Simulation summary

TlMoOF$_{2}$ [#74], Imma-ordered; DFT-PBEsol; E$_{f}$ -1.65 eV per atom
V$_{2}$TaC$_{2}$ [#166]; DFT-r2SCAN; computed band gap 0.00 eV
Mn$_{2}$Ti$_{7}$ [#12], +1.6% isotropic strain within the (001) plane; SevenNet-l3i5 (machine-learned potential); elastic strain energy 3.448 meV atom⁻¹; mean in-plane normal stress in the tension-positive convention 2.204 GPa
Y$_{2}$MgS$_{3}$ [#164]; DFT-PBEsol; elastic stiffness coefficient c$_{33}$ 136.5 GPa; elastic stiffness coefficient c$_{44}$ 64.97 GPa; ν$_{VRH}$ 0.271; v$_{L}$ (polycrystal) 6.042 km/s; shear sound speed (polycrystalline) 3.386 km/s; Debye characteristic temperature from elastic data 416.6 K